{"compound": "HgBO2", "space_group": "C2/c", "method": "r2SCAN+rVV10", "density [g/cm³]": 6.87, "energy above competing phases [meV/atom]": 33, "cohesive energy [eV/atom]": 4.90}